Calculated properties

Ca3AlAs3 (calcium aluminum arsenide) (space group Pnma, No. 62) / r2SCAN / total magnetic moment per atom: 0.00 Bohr magnetons per atom
KNaLa4Ge2Te3 (space group P3m1, No. 156) / PBEsol / total magnetic moment per atom: 0.00 Bohr magnetons per atom
Cs3Rb2C6 (cesium rubidium carbide) (space group C2221, No. 20) / r²SCAN+rVV10 / total magnetic moment per atom: 0.00 Bohr magnetons per atom
intermetallic LiMgCuAl (space group Cm, No. 8) / r2SCAN / total magnetic moment per atom: 0.00 Bohr magnetons per atom